Simulation summary

[PBEsol+DMFT] KTiS₂ in R3m, (11-20) surface, 3.5 Å slab: largest instantaneous d-shell moment m_inst = 1.596 μ_B
[optB88-vdW] Sc₂SnN in R-3m, (11-20) surface, 4.9 Å slab: calculated band gap = 0.00 eV
[vdW-DF2] Ta₂AgF₁₂ in P-1, oxygen on the fluorine site (O_F) (site 4 of 6), 1 in every 24 substituted: mean density of states in a window of roughly ±0.4 eV centred on EF = 0.159 states/eV per atom
[r²SCAN] Zr₁₅C₁₀N₂O₃ in P-1, dopants far apart: mean density of states in a window of roughly ±0.4 eV centred on EF = 0.285 states/eV per atom
[SCC-DFTB (tight binding)] 4H-silver, (10-11) surface, 9.0 Å slab: surface energy per unit area = 1.17 J m-2 [measured: Ag (Fm-3m): mean surface energy = 1.14 J/m² (crystal-vapor)]
[GGA-PBEsol] magnesium orthogermanate in Pbam, (010) surface, 9.0 Å slab: CBM depth below vacuum = 3.30 eV
[rVV10] orthorhombic silicon diarsenide in Pbam, nanosheet, 2 layers thick: E_vac − E_VBM = 5.11 eV
[HSE06+D3(BJ)] NbNi₂Te₂Se in P2₁/m: mean density of states in a window of roughly ±0.4 eV centred on EF = 0.292 states/eV per atom
[PET-MAD-S 1.6 (machine-learned potential)] FrTl₂Cl₃ in I4/mmm, neutral thallium-on-francium antisite defect (Tl_Fr), 30 atoms per supercell, pure elements as reference: E_f = 1.69 eV
[PET-OMat-S (machine-learned potential)] Fe₄CoGa₂ in R-3m: bulk modulus B = 144 GPa
[r²SCAN] Ga2Ti2O7 in P21/c, neutral Ti vacancy, 44-atom cell, from the pure elements (remark: doubtful: it includes the strain energy of another functional's geometry): E_f = 13.51 eV
[GGA-PBEsol] ordered Ga₀.₂Al₀.₈P₀.₄As₀.₆ in I-4m2, neutral arsenic vacancy (V_As) (site 2 of 2), 50-atom host supercell: net μ_spin per cell = 0.999 μ_B, highest spin moment of any atom = 0.063 μ_B